At the DFT-LDA level, a neutral V-on-Ru antisite (14-fold site) in V2MoRu3 in P4/mmm (24-atom cell, from the pure elements) (remark: doubtful: it includes the strain energy of another functional's geometry) shows an E$_{f}$ of -0.7 eV.